First-principles data

| crystal | case | method | remark | transition-state interatomic distance of the O–H bond broken in the reaction [Å] | lower bound on the imaginary frequency of the transition state [cm^-1] |
|---|---|---|---|---|---|
| adsorbate-free Pt(111) | reaction OH* → O* + H* (ligand's decomposition on a metal; following H2O → OH* + H), 1.07 nm² slab cell | r2SCAN+rVV10 | its electronic state is in doubt | 1.62 | 831 |